compound	space group	system	method	work function [eV]
Sn$_2$PdLa	Cmcm, orthorhombic	(100) surface plane, film thickness 11.2 Å	HISS	3.83
CoRhHfSc	F$\bar{4}$3m, cubic	(110) surface plane, film thickness 8.9 Å	HSE06	4.04
Hg$_2$Ca	P6/mmm, hexagonal	(11$\bar{2}$0) surface plane, film thickness 4.9 Å	PBEsol	3.57
Al$_3$CuFe$_2$	-	slab cut parallel to the (110) plane, ~8 Å thick, outermost Cu replaced by Au	PBEsol	4.85